## Ca5Cd4Sn (space group P4/mmm)
DFT-LDA results
DOS within ~0.2 eV of EF: 0.648 states/eV per atom

## V3Mo2Cr4 (space group P-3m1)
BEEF-vdW results
DOS within ~0.2 eV of EF: 0.595 states/eV per atom

## post-perovskite CaRhO3
GGA-PBEsol results
DOS within ~0.2 eV of EF: 0.470 states/eV per atom
spin polarisation near the Fermi level: -33.96 %
largest atomic spin magnetic moment: 0.545 Bohr magnetons

## Ir7Zn (space group Fm-3m)
GGA-PBEsol results
remark: doubtful
DOS within ~0.2 eV of EF: 0.757 states/eV per atom

## PuRu3C (space group Pm-3m)
MS-PBEl results
DOS within ~0.2 eV of EF: 1.985 states/eV per atom
spin polarisation near the Fermi level: 79.36 %
largest atomic spin magnetic moment: 4.540 Bohr magnetons

## TaCo (space group Pm-3m), -3% biaxial strain in the (001) plane, other dimensions held
GGA-PBEsol results
remark: not the ground state; doubtful
DOS within ~0.2 eV of EF: 1.427 states/eV per atom
strain energy: 25.27 meV/atom

## WMo5N3 (space group P3m1), +3% isotropic strain within the (0001) plane
r²SCAN results
DOS within ~0.2 eV of EF: 0.617 states/eV per atom
strain energy: 34.89 meV/atom
half-trace of the in-plane stress tensor (compression negative): 13.71 GPa

## Cu6Si (space group R-3m)
GGA-PBEsol results
DOS within ~0.2 eV of EF: 0.285 states/eV per atom

## Hf5In2Sn (space group I4/mmm)
MS2 results
DOS within ~0.2 eV of EF: 0.785 states/eV per atom

## LaCoPb6 (space group P4/mmm)
GGA-PBEsol results
DOS within ~0.2 eV of EF: 0.766 states/eV per atom
C11: 64.91 GPa
C12: 60.18 GPa
C13: 39.66 GPa
C33: 81.66 GPa
C44: -1.29 GPa

## NbRu2Zn (space group Fm-3m), on the lattice of WRu2Zn
r²SCAN+SOC results
DOS within ~0.2 eV of EF: 0.798 states/eV per atom

## Ru3Rh3Al2 (space group Pmmm)
HSE results
DOS within ~0.2 eV of EF: 0.786 states/eV per atom

## orthorhombic chromium monoboride, +4.5% [001]/[100] shear strain
optB88-vdW results
DOS within ~0.2 eV of EF: 0.659 states/eV per atom
average band velocity magnitude at EF: 3.401 10⁵ m/s

## ordered PuSe0.25S0.75 (space group Pm-3m)
r²SCAN results
DOS within ~0.2 eV of EF: 3.087 states/eV per atom
spin polarisation near the Fermi level: 91.53 %
largest atomic spin magnetic moment: 5.536 Bohr magnetons

## MnPd3Au4 (space group Immm)
BEEF-vdW results
DOS within ~0.2 eV of EF: 0.357 states/eV per atom
spin polarisation near the Fermi level: -27.92 %
largest atomic spin magnetic moment: 4.077 Bohr magnetons

## Fe5Ge (space group P-3m1), ISPIN = 1
GGA-PBEsol results
DOS within ~0.2 eV of EF: 2.061 states/eV per atom
energy relative to the ferromagnetically initialized state: 303.1 meV per Fe atom